DFT results

Q: What does r²SCAN give for ordered Mg₀.₅Zn₀.₅Ag (space group I4̄m2)?
A: The absorption cross section per particle volume (C_abs/V) for a small sphere immersed in water, 400 to 700 nm is 13 μm²/μm³ and the absorption cross section per particle volume (C_abs/V) for a small sphere immersed in water, 700 to 1350 nm is 2.3 μm²/μm³.

Q: What does r²SCAN+rVV10 give for C₆H₁₈N₂O₆P₂ (space group P2₁/c)?
A: The m*h (2° off [101]) is 6.9 m_e, the m*h (15° off [101̄]) is 12 m_e and the b-axis hole mass mh,b is 15 m_e.

Task: estimate the r²SCAN result for BiAlCrO6 (space group P42nm).
Answer: largest sphere-integrated spin magnetisation 1.67 Bohr magnetons and altermagnetic stabilisation energy, min E_other − min EAM -4.6 meV per magnetic atom

Task: estimate the r²SCAN result for Al₂Ge₈Sc₁₁ (space group I4/mmm).
Answer: volume 19.3 Å³/atom